Compound & Case & Method & Remark & Isotropic hyperfine coupling constant A$_{iso}$ of the 29Si nucleus with the most spin density, charge state 0 [MHz] \\
\hline
SiO$_2$ on a Si(111) substrate & Si dangling bond (backed by three Si, a centre of the Pb family) near the interface, 1.1 Å into the Si from interface 1 & HSE & one site in one model; this method missed its lab check & -295.7 \\